Simulation summary

When LiNbB4 [P6/mmm] is calculated with PBEsol, Reuss's bound at 300 K, the bulk modulus in the Reuss approximation at 300 K calculated with the PBEsol functional is 125 GPa.
We ran DFT (r2SCAN) on BaCN2 [R-3m] and found that its V/N is 20.5 A^3/atom.